| Crystal | Symmetry | Case | Theory | Result | experiment |
|---|---|---|---|---|---|
| Hg$_{6}$ZnSe$_{3}$Te$_{4}$ | Cm | - | HISS | theoretical gap between the highest occupied and lowest unoccupied levels 0.035 eV | - |
| WMoSSe$_{3}$ | Pm | isolated sheet, 1-layer | r2SCAN+D3(BJ) | theoretical bandgap energy 1.62 eV | - |
| Pt$_{3}$Cu | P4/mmm | (110) face, film thickness 9.7 Å | r²SCAN | theoretical bandgap energy 0.00 eV | - |
| Sc$_{3}$URe$_{8}$ | P3m1 | neutral rhenium vacancy (site 3 of 4), 36-site supercell | GGA-PBEsol | mean radial shift ⟨Δr⟩ of the defect's first neighbours (negative if inward) -0.051 Å; max. displacement of host atoms 0.211 Å | - |
| HP-Bi2O3 | P31c | - | AM05 | theoretical largest spacing between adjacent energy levels near the Fermi level 1.660 eV; theoretical gap between the highest occupied and lowest unoccupied levels 1.660 eV | Bi2O3 (P21/c): band gap = 2.8 eV (approximate) |
| MgBeSi$_{2}$As$_{4}$ | I-4 | - | GGA-PBEsol | E$_{form}$ -0.20 eV per atom | - |
| Pd$_{4}$AgAu$_{2}$ | C2/c | - | GGA-PBEsol | density of electronic states g(E) within roughly 0.4 eV on either side of the Fermi level 1.067 states/eV per atom; enthalpy of mixing ΔH$_{mix}$ from the Immm end members Pd$_{4}$Au$_{3}$ and Pd$_{4}$Ag$_{3}$ -6.400 meV/atom | - |
| Nb2WCN2 | P-6m2 | - | PET-MAD-S 1.6 (machine-learned potential) | E$_{form}$ -0.75 eV per atom | - |
| cubic La$_{2}$O$_{3}$ | - | - | TASK | theoretical largest spacing between adjacent energy levels near the Fermi level 5.505 eV; theoretical gap between the highest occupied and lowest unoccupied levels 5.505 eV | La2O3 (C-form, Ia-3): optical gap = 5.6 eV (film, onset of strong absorption, UV absorption edge) |
| Mg$_{2}$La$_{3}$Au$_{3}$Sn | Amm2 | - | BEEF-vdW | density of electronic states g(E) within roughly 0.2 eV on either side of the Fermi level 0.638 states/eV per atom | - |
| NbSi4C5 | I-4m2 | neutral C vacancy (site 3 of 3), 50-atom cell | HSE | density of electronic states g(E) within roughly 0.4 eV on either side of the Fermi level 0.130 states/eV per atom | - |
| Hf$_{2}$PdNiSi$_{4}$ | Pm | antimony on the silicon site (site 4 of 4), 1-in-16 replacement | vdW-DF-C09 | density of electronic states g(E) within roughly 0.4 eV on either side of the Fermi level 0.484 states/eV per atom | - |